First-principles data

Er$_{2}$O$_{2}$(CN$_{2}$) (P$\bar{3}$m1) was studied in r²SCAN, where its average partial charge on erbium by Bader partitioning equals 2.18 e, its average partial charge on carbon by Bader partitioning equals 1.76 e, its average partial charge on oxygen by Bader partitioning equals -1.40 e and its average partial charge on nitrogen by Bader partitioning equals -1.66 e. Na$_{4}$Cr$_{2}$O$_{8}$·3H$_{2}$O (Fdd2) was studied in r²SCAN, where its bulk modulus B$_{0}$ equals 35 GPa. MgRh2Al (Fm-3m) was studied in r²SCAN, where its first-neighbor distance r(Mg–Rh) equals 2.62 Å and its first-neighbor distance r(Rh–Al) equals 2.62 Å. Within r²SCAN, Ca$_{3}$Pd$_{5}$Zn$_{2}$ (P4/mbm) is found to have a first-neighbor distance r(Pd–Zn) of 2.53 Å, a first-neighbor distance r(Ca–Zn) of 2.90 Å and a first-neighbor distance r(Ca–Pd) of 2.97 Å. Cs$_{2}$AgGa$_{3}$F$_{12}$ (R$\bar{3}$m) was studied in r²SCAN, where its formation energy per atom equals -2.82 eV/atom. Zr$_{2}$N$_{2}$Se (Immm) was studied in r²SCAN, where its zirconium 4d occupation number per atom equals 2.1, its occupied Zr 4d band center relative to the valence band maximum equals -3.24 eV, its nitrogen 2p occupation number per atom equals 4.1, its occupied N 2p band center relative to the valence band maximum equals -2.79 eV, its selenium 4p occupation number per atom equals 4.8 and its occupied Se 4p band center relative to the valence band maximum equals -1.97 eV. HgZnTe2 (P-4m2) was studied in r²SCAN+rVV10, where its conduction-band effective mass parallel to the ab plane equals 0.051 m_e and its electron effective mass m$_{e}$* along the c direction equals 0.071 m_e. RbUO$_{3}$Br (P2$_{1}$/m) was studied in r²SCAN, where its m$_{e}$* equals 22.00 m_e.